compound; symmetry; case; theory; formation energy [eV]
ordered Hf0.75Zr0.25O2; #115; neutral F_i, 48-atom cell, from the pure elements; LDA; 0.34